Computed values

compound  symmetry  method  wavenumber of the lowest-lying optical phonon at the Brillouin zone centre (negative if imaginary) [cm-1]
HfSi5N8  I-4  PET-OMat-S (machine-learned potential)  87.49